Formula & System & Method & Cl(3p) character of the hole left by vertical ionisation [%] & Ge(4s) character of the hole left by vertical ionisation [%] & Ge(4p) character of the hole left by vertical ionisation [%] & rms radius of the orbital vacated by ionization without geometry relaxation [Å] \\
\hline
gaseous GeCl2(OH2) & name: aquadichlorogermanium & ωB97M-V//ωB97X-D3(BJ) & 50 & 27 & 20 & 2.0 \\